Calculated properties

With LDA on r²SCAN+rVV10 geometries, we obtain for a free-standing (111) film of 6 cation layers cut from monoclinic (P21/c) ZrO2 (bare, doped with 1 La for Zr and 1 interstitial H per 49 Å² cell, dopants in the outermost cation layer) (remark: not checked against measurements) a solution energy (taking up hexagonal La2O3 and H2O and giving off monoclinic ZrO2) of -1.997 eV per La and a change on doping in the vacuum-level step (face near the dopants minus far face) of -0.98 eV.